According to MACE-MPA-0 (machine-learned potential), La3GaO [P4/mmm] (remark: doubtful: it relaxed to a cell whose proportions differ from the given one's by over 8%) has a lowest ω_opt(Γ) (< 0 if imaginary) of 69.30 cm⁻¹.

At the vdW-DF-cx level, a neutral N interstitial in SrMg8Zn4 [I4/mmm] (52-atom cell, from the pure elements) (remark: doubtful: it includes the strain energy of another functional's geometry) shows a ΔE_f of -1.91 eV.

At the r²SCAN level, the O_i[0] defect in HfZr2C2N [P3m1] (24-atom supercell) shows a maximum atomic displacement in the host lattice of 0.282 angstrom.

According to r²SCAN, a neutral Si-on-Ni antisite (next to 8 Ni and 4 Si) in Ni5Ga2Si [I4/mmm] (32-atom cell) has a mean outward relaxation of the nearest neighbours around the defect of -0.014 angstrom and a maximum atomic displacement in the host lattice of 0.143 angstrom.

At the GGA-PBEsol level, wurtzite InP [P6_3mc] shows a VRH shear modulus G of 31.83 GPa, a polycrystalline Young's modulus (Hill) of 82.35 GPa, an elastic modulus C11 of 112.5 GPa, an elastic modulus C12 of 48.84 GPa, an elastic modulus C13 of 36.46 GPa and an elastic modulus C33 of 130.6 GPa. Experiment gives InP (F-43m) a shear modulus of 34 GPa. Experiment gives InP (zincblende, F-43m) a Young's modulus of 93.8 GPa (isotropic polycrystal average).

At the HSE level, BaAg2Bi2 [P4/nmm] (remark: doubtful: it includes the strain energy of another functional's geometry) shows an E_form of -0.50 eV atom⁻¹.

According to HSE06+D3, Ca2SOCl2 [C2] has an average volume per atom of 23.1 Å3/atom.

According to mBEEF, an AlB2-type VB2(10-11) slab [P6/mmm] (film 3.9 angstroms in thickness) has a DOS within ~0.2 eV of E_F of 0.311 states/eV per atom.

According to DSH, the Lu_i[0] defect in Lu3AlO6 [R-3] (40-atom supercell) has a calculated largest E_g near the Fermi energy of 4.140 eV, a calculated energy of the lowest unoccupied state relative to the highest occupied state of 2.850 eV, a cell spin magnetic moment of 1 μB and a largest atomic spin magnetic moment of 0.117 μB.

According to r²SCAN, a c-BAs(110) slab (film 11.8 angstroms in thickness) has a calculated smallest valence-to-conduction band gap at the same k-point of 1.530 eV. Experiment gives bulk BAs (F-43m) a smallest direct gap of 4.12 eV (298 K, ellipsometry).

According to r²SCAN, HfIn15Bi16 [I-4m2] has a DOS within ~0.4 eV of E_F of 0.336 states/eV per atom.

According to mBEEF, the Ta_Ni[0] defect in TaNi3 [P6_3/mmc] (Ni-rich limit, 24-atom supercell) (remark: doubtful: it includes the strain energy of another functional's geometry) has a ΔE_f of 2.86 eV.

According to HSE, the (010) surface of Cu2HgGeS3Te [Cm] (4.0 Å film) has an E_vac − E_VBM of 6.23 eV.

According to GGA-PBEsol, an ErOs2Si2(100) slab [I4/mmm] (film 6.2 angstroms in thickness) has a DOS within ~0.2 eV of E_F of 2.018 states/eV per atom, a spin polarization near the Fermi level of -67.39 % and a largest atomic spin magnetic moment of 2.583 μB.

At the r²SCAN level, a Pd3InSn2(100) slab [Cmcm] (film 12.2 angstroms in thickness) shows a mean nearest-neighbour distance of 2.693 angstrom, a slab thickness between the outermost nuclei of 10.19 angstrom and a shortest interatomic contact of 2.669 angstrom.

According to GGA-PBEsol, a Ru4Rh3Ni(11-20) slab [P-6m2] (film 6.7 angstroms in thickness) has a DOS within ~0.2 eV of E_F of 1.490 states/eV per atom, a spin polarization near the Fermi level of -9.30 % and a largest atomic spin magnetic moment of 0.581 μB.